Simulation summary

Task: estimate the PET-OMat-S (machine-learned potential) result for tetragonal Sc2PdPt (P4/mmm, #123).
Answer: elastic constant C44 48.83 GPa, Poisson's ratio (Hill average) 0.356, longitudinal speed of sound in a polycrystal 4.397 km/s, transverse speed of sound in a polycrystal 2.077 km/s and elastic Debye temperature 264.8 K

Task: estimate the HSE06+D3(BJ) result for 2H-tantalum disulfide (P63/mmc, #194) (uniaxial strain ∥ [1-100]: +1.2%).
Answer: density of states within about 0.2 eV of the Fermi level 0.607 states/eV per atom, energy relative to the unstrained cell 1.706 meV/atom and uniaxial stress, positive in tension 2.474 GPa

Task: estimate the PBEsol result for Ba2La2Cu2Se3S3 (Pm) (+3% biaxial strain in the (001) plane).
Answer: energy relative to the unstrained cell 14.65 meV/atom and mean in-plane stress, positive in tension 2.791 GPa

Q: What does HSE06@PBE give for monoclinic La4SeS3O4 (Cm, #8) (P = 2 GPa)?
A: The theoretical band gap is 2.12 eV.

Q: What does r2SCAN give for Ba2Sr2Zn (I4/mmm) (+1.5% uniaxial strain along [100])?
A: The density of states within about 0.2 eV of the Fermi level is 1.175 states/eV per atom, the energy relative to the unstrained cell is 0.776 meV/atom and the uniaxial stress, positive in tension is 0.337 GPa.

Task: estimate the r2SCAN result for tetragonal AgNaIn2Se4 (I-42m, #121).
Answer: volume 29.1 Å³ per atom

Q: What does HSE06 give for hexagonal YZn2Al (P63/mmc, #194)?
A: The theoretical band gap is 0.00 eV.

Q: What does r2SCAN give for orthorhombic Ti5Ga3 (Cmmm, #65)?
A: The density of states within about 0.2 eV of the Fermi level is 0.850 states/eV per atom.

Q: What does MACE-MPA-0 (machine-learned potential) give for rhombohedral Ga7P2As2Sb3 (R3m, #160)?
A: The lowest optical phonon at the zone centre (negative if imaginary) is 28.24 cm⁻¹.

Task: estimate the WC result for orthorhombic Cu4Lu4Se7S (Imm2, #44).
Answer: theoretical band gap 1.30 eV

Task: estimate the PBEsol result for tetragonal Rb2AgHoF6 (I4/m, #87).
Answer: lattice constant a 6.281 Å, lattice constant c 9.194 Å, density 5.107 g/cm³ and mean distance to the nearest neighbour 2.326 Å

Task: estimate the HSE06 result for rhombohedral HgMn2GeO6 (R3, #146).
Answer: theoretical band gap 2.32 eV

Q: What does PBEsol give for In3AlSb4 (Pc) (remark: doubtful: the gap is so narrow that the bands may be crossed or inverted)?
A: The theoretical band gap is 0.05 eV.

Task: estimate the M06-SX result for K2BaIrO4 (I-4m2).
Answer: largest spin moment on one atom 1.839 μB

Q: What does PBEsol give for tetragonal CaMg2Au2 (I4/mmm, #139) (using the BaMg2Au2 cell parameters)?
A: The density of states within about 0.2 eV of the Fermi level is 0.440 states/eV per atom.

Task: estimate the PET-OMAD-S (machine-learned potential) result for Ca2LaAuSe4 (Cmmm).
Answer: formation energy -1.47 eV per atom

Task: estimate the WC result for tetragonal yttrium tantalate (YTaO4) (P-4m2, #115) (P = 10 GPa) (remark: doubtful).
Answer: electron effective mass 0.64 electron masses

Task: estimate the LDA result for monoclinic C4S6 (P21/c, #14).
Answer: hole mass (harmonic mean over directions) 2.053 m_e

Task: estimate the LDA result for cubic MoPt3 (Pm-3m, #221) (+0.75% (001) biaxial strain).
Answer: density of states within about 0.2 eV of the Fermi level 1.554 states/eV per atom, mean Fermi velocity 2.747 10⁵ m/s and largest spin moment on one atom 0.017 μB

Q: What does PBEsol+DMFT give for tetragonal Rb2TiWN4 (I-4, #82)?
A: The largest lasting moment of a d shell in the paramagnet is 0.000 μB and the largest instantaneous moment of a d shell is 1.333 μB.

Q: What does LDA give for rhombohedral Li7TaO6 (R3, #146) (under biaxial strain of +1% in the (10-10) plane, other dimensions fixed) (remark: doubtful: the differences between the cells may be largely numerical noise or rounding)?
A: The electron effective mass is 2.20 electron masses.

Q: What does PBEsol give for tetragonal LiCd2AlSe4 (I-4, #82)?
A: The elastic Debye temperature is 212.8 K.

Task: estimate the SG4 result for cubic Cu6PbWSe8 (F-43m, #216).
Answer: formation energy -0.21 eV per atom

When CrN (NaCl type, Fm-3m) is measured, the density is 6.1 g/cm³ (X-ray density, X-ray powder diffraction).
Q: What does r2SCAN give for hexagonal chromium nitride (CrN) (P63/mmc, #194)?
A: The lattice constant a is 2.687 Å, the lattice constant c is 10.27 Å, the density is 6.827 g/cm³, the mean distance to the nearest neighbour is 2.009 Å, the shortest distance from Cr to its first shell of neighbours is 2.005 Å and the longest distance from Cr to its first shell of neighbours is 2.022 Å.

Q: What does PBEsol give for L12 TiCo3 (Pm-3m) (+1.5% uniaxial strain along [111], other dimensions held) (remark: doubtful)?
A: The magnetic moment is 0.66 μB per atom.

Task: estimate the HSE06 result for tetragonal Zn4SSe2Te (I-42m, #121).
Answer: volume 23.6 Å³ per atom

Q: What does r2SCAN give for tetragonal Np2Rh2Sn (P4/mbm, #127)?
A: The magnetic moment is 1.44 μB per atom.

Q: What does PBEsol give for Co2AgAl4 (R-3m) (spins alternating (11-20) planes)?
A: The theoretical band gap is 0.00 eV.

Q: What does MACE-MPA-0 (machine-learned potential) give for NbWMn2 (P4/mmm) (P4/mmm order with 67% unlike pairs)?
A: The transverse speed of sound in a polycrystal is 2.667 km/s and the elastic Debye temperature is 371.4 K.

Task: estimate the MACE-MPA-0+D3(BJ) (machine-learned potential) result for trigonal Ga2TeS (P-3m1, #164).
Answer: formation energy -0.47 eV per atom

Q: What does PBEsol give for monoclinic LaRuSnSi (P21/m, #11) (using the LaRuGeSi cell parameters)?
A: The theoretical band gap is 0.00 eV.

Task: estimate the HSE06 result for tetragonal Nb2In (I4/mmm, #139).
Answer: elastic constant C13 91.89 GPa, elastic constant C33 205.7 GPa, elastic constant C44 101.8 GPa, Poisson's ratio (Hill average) 0.250, longitudinal speed of sound in a polycrystal 5.481 km/s and transverse speed of sound in a polycrystal 3.166 km/s